Calculated properties

| crystal | space group | case | method | remark | surface energy [J m-2] | experimental value |
|---|---|---|---|---|---|---|
| D03 Fe3Al | - | (110)-oriented surface, film thickness 4.1 Å | MEAM (force field) | - | 2.1 | - |
| wurtzite MgSe | P63mc, No. 186 | (10-10)-oriented surface, film thickness 11.0 Å | DFT (PBEsol) | - | 0.5 | - |
| CdHg2Te3 | P3m1, No. 156 | (11-20)-oriented surface, film thickness 9.2 Å | PET-OMAD-S (machine-learned potential) | - | 0.2 | - |
| TiW | Cmmm, No. 65 | (100)-oriented surface, film thickness 7.8 Å | DFT (r2SCAN) | doubtful: it includes the strain energy of another functional's geometry | 2.8 | - |
| 2H-ZnS | - | (10-10)-oriented surface, film thickness 13.3 Å | DFT (PBEsol) | doubtful: it includes the strain energy of another functional's geometry | 0.5 | - |
| GaAl4P2Sb3 | R3m, No. 160 | (11-20)-oriented surface, film thickness 6.2 Å | SevenNet-l3i5 (machine-learned potential) | - | 0.5 | - |
| WMoC | P3m1, No. 156 | (11-20)-oriented surface, film thickness 4.6 Å | WC | doubtful: it includes the strain energy of another functional's geometry | 3.6 | - |
| HfTa | R-3m, No. 166 | (11-20)-oriented surface, film thickness 9.1 Å | PET-MAD-S 1.6 (machine-learned potential) | - | 2.2 | - |
| hcp Al | P63/mmc | (11-20) surface, 21.5 Å film | rSCAN | doubtful: it includes the strain energy of another functional's geometry | 1.0 | Al (Fm-3m): mean surface energy 1.08 J/m² (solid at melting point) |
| CoNiGeSi3 | R3m, No. 160 | (11-20)-oriented surface, film thickness 3.9 Å | DFT (LDA) | doubtful: it includes the strain energy of another functional's geometry | 1.7 | - |
| InGaPSb | P3m1, No. 156 | (11-20)-oriented surface, film thickness 4.2 Å | DFT (PBEsol) | - | 0.5 | - |
| TiNbSi4 | Pmma | (100) surface, 5.4 Å film | DFT (r2SCAN) | doubtful: it includes the strain energy of another functional's geometry | 1.6 | - |